Calculated properties

| Compound | Symmetry | Method | Remark | Result |
|---|---|---|---|---|
| AuAg3Pd2Cr2 | #69 | SevenNet-l3i5 (machine-learned potential) | doubtful: it relaxed to a cell whose proportions differ from the given one's by over 8% | Voigt–Reuss–Hill shear modulus 37.56 GPa; aggregate Young's modulus Y (VRH) 101.5 GPa; highest Γ-point phonon frequency of the simulation cell 189.8 cm⁻¹; mixing enthalpy with respect to P4/mmm CrPdAu2 and P4/mmm CrPdAg2 -10.48 meV/atom; ν_H 0.351; polycrystalline longitudinal elastic wave velocity v_l 3.986 km s⁻¹ |
| MgCd2ZnS4 | R3m | SevenNet-l3i5+D3(BJ) (machine-learned potential) | - | Voigt–Reuss–Hill shear modulus 16.12 GPa; aggregate Young's modulus Y (VRH) 44.53 GPa; elastic modulus C11 87.18 GPa; elastic modulus C12 49.96 GPa; elastic modulus C13 46.36 GPa; elastic modulus C33 102.8 GPa |
| NiRhMo2 | #139 | MACE-MPA-0 (machine-learned potential) | - | Voigt–Reuss–Hill shear modulus 107.8 GPa; aggregate Young's modulus Y (VRH) 283.0 GPa; elastic modulus C11 336.7 GPa; elastic modulus C12 236.7 GPa; elastic modulus C13 177.6 GPa; elastic modulus C33 411.5 GPa |
| AgCa5 | #123 | PET-OMAD-S (machine-learned potential) | - | Voigt–Reuss–Hill shear modulus 11.14 GPa; aggregate Young's modulus Y (VRH) 28.50 GPa; elastic modulus C11 43.40 GPa; elastic modulus C12 7.49 GPa; elastic modulus C13 15.48 GPa; elastic modulus C33 30.06 GPa |